Calculated properties

r²SCAN-D4//ωB97X-D3(BJ) run on gas-phase dissociative ionization e⁻ + SiI(NMe2) → Si(NMe2)⁺ + I + 2 e⁻ (remark: not checked against measurements) finished: thermochemical onset at 0 K = 9.58 eV